{"formula": "gas-phase DEA reaction MoO2FCl + e⁻ → MoO2F + Cl⁻", "xc": "r²SCAN-D4//ωB97X-D3(BJ)", "remark": "not checked against measurements", "0 K thermochemical threshold energy [eV]": 0.86}
{"formula": "N_Se in free-standing puckered monolayer GeSe", "xc": "HSE06 hybrid DFT", "remark": "not checked against measurements", "formation enthalpy of the neutral defect with respect to N2(g) and Se(s) [eV]": 2.17}
{"formula": "gas-phase DEA reaction NiHCl + e⁻ → NiH + Cl⁻", "xc": "CCSD(T)//ωB97X-D3(BJ)", "remark": "not checked against measurements", "0 K thermochemical threshold energy [eV]": -0.15}
{"formula": "gaseous GaH2(hmds)", "case": "hmds: bis(trimethylsilyl)amido", "xc": "PBE0-D3(BJ)", "dipole moment [D]": 0.25, "energy of the highest-lying occupied molecular orbital [eV]": -7.06, "calculated HOMO–LUMO gap [eV]": 5.97, "ZPE correction to the electronic energy [kJ/mol]": 637.8, "S°_298 [J/(mol K)]": 571, "harmonic ν̃ of the most intense IR band [cm^-1]": 957}